Simulation summary

Calculations on the (101) facet of Al3ZnCo2 [P4/mmm, No. 123] (5.5 Å thick) with TASK yield a net magnetization of 0.27 μB per atom.